DFT results

Task: estimate the PBEsol + Boltzmann transport with a constant mean free path result for B2 AuCd (space group Pm-3m) (r2SCAN structure) (remark: the same calculation in r2SCAN missed its lab check; the lattice has imaginary phonons at 295 K in one or more functionals; the mean Hall coefficient's sign depends on the scattering that is assumed).
Answer: ordinary weak-field Hall coefficient at 295 K (negative if electron-like) 0.421 ×10⁻¹⁰ m³/C

Task: estimate the LAK on r2SCAN geometries result for an In atom (neighbours O at 2.07, 2.07, 2.07, 2.18 and 2.25 Å; nearest metal Ga at 2.96 Å; 6.23 Å from the defect) at an O vacancy holding one H (charge 0; as H on metal; the missing O was bonded to 2 In and 2 Zn; nearest metals Zn at 1.7 Å, Zn at 1.7 Å, In at 2.7 Å, Ga at 3.0 Å and In at 3.2 Å) in amorphous InGaZnO4 (cooled at 270 K/ps) (remark: a learned potential made the glass; the structure isn't a minimum in HSE06; it may ionize in a larger cell; this form is never the stable one in HSE06).
Answer: net s spin on the atom (in its PAW sphere) 0.002 electrons, net p spin on the atom (in its PAW sphere) 0.001 electrons and net d spin on the atom (in its PAW sphere) 0.001 electrons